PBEsol + Landauer transport run on W substituting for Ni at the (110) twin boundary in MnP-type NiSi, 1.47 solute atoms per nm² (remark: the same calculation in r2SCAN missed its lab check on pure metals' clean boundaries; may not be converged) finished: Δγ_GB (specific resistance change from the clean GB) = 0.39 fΩ m², ASR (area-specific resistance) = 1.54 fΩ m², R̄ = 48.8 %, Landauer conductance per unit cross-sectional area = 0.3161 ×10¹⁵ S/m²